Computed values

ordered ZrS0.5Se1.5, nanosheet
functional: DFT-PBE
ionization potential: 6.4 eV

tetragonal tin disulfide (SnS2) in P42/nmc, tetragonal
functional: PET-MAD-S 1.6+D3(BJ) (machine-learned potential)
volume: 26 Å³/atom

Pb2HgS2Te in I4mm
functional: DFT-PBE
density: 7.500 g/cm³
mean distance to the nearest neighbour: 2.819 Å
lattice constant a: 4.188 Å
lattice constant c: 20.36 Å
mean distance from the Hg site to its first shell of neighbours: 2.609 Å

CuAu-ordered In0.5Ga0.5Sb
functional: DFT-PBEsol
lattice constant a: 4.462 Å
lattice constant c: 6.340 Å
density: 5.632 g/cm³
mean distance to the nearest neighbour: 2.707 Å

rhombohedral ScBN2 in R3m, rhombohedral
functional: hybrid DFT (HSE06)
calculated band gap: 3.6 eV

MoSbS3 in P3m1
functional: rSCAN
remark: doubtful: it includes the strain energy of another functional's geometry
formation energy: -0.2 eV/atom

monoclinic ordered CsO3I0.5Br0.5 in Cm, monoclinic
functional: revPBE+D3(BJ)
formation energy: -1.0 eV/atom

YHg in Pm-3m
functional: DFT (LDA)
density of states within about 0.2 eV of the Fermi level: 1.210 states/eV per atom
mean Fermi velocity: 3.111 10⁵ m/s
shear modulus (Hill average): 28.20 GPa
Young's modulus (Hill average): 76.13 GPa
elastic constant C11: 106.9 GPa
elastic constant C12: 73.15 GPa

rhombohedral YSc2In2N5 in R3m, rhombohedral, R3m order with 25% unlike pairs
functional: DFT-PBEsol
volume: 12 Å³/atom

tetragonal MgLa2Ge2 in P4/mbm, tetragonal, on the lattice of MgY2Ge2
functional: DFT-PBEsol
mean distance to the nearest neighbour: 2.728 Å
mean distance from the La site to its 15 nearest neighbours: 3.340 Å

trigonal ordered Cd0.5Mg0.5Te in P3m1, trigonal, +0.8% biaxial strain in the (0001) plane
functional: DFT-PBEsol
lowest optical phonon at the zone centre (negative if imaginary): 31.36 cm⁻¹

ReO3-type tungsten trioxide, -2% biaxial strain in the (001) plane
functional: GW (G0W0@PBE)
calculated smallest direct gap: 1.986 eV
lab value: unstrained WO3 (P21/c): smallest direct gap = 3.5 eV (direct optical gap, photoelectrochemical)

AlBN2 in P3m1, -1.2% biaxial strain in the (0001) plane
functional: DFT-PBE
strain normal to the (0001) plane: 0.406 %

Fe2CoPt5 in P4/mmm
functional: DFT-PBEsol
remark: doubtful
density of states within about 0.2 eV of the Fermi level: 0.771 states/eV per atom

hexagonal B6N5As in P-62m, hexagonal
functional: DFT (LDA)
calculated smallest direct gap: 0.666 eV

orthorhombic CrGe2Se3 in Immm, orthorhombic
functional: SevenNet-l3i5 (machine-learned potential)
remark: without LO-TO splitting
highest zone-center phonon: 172 cm-1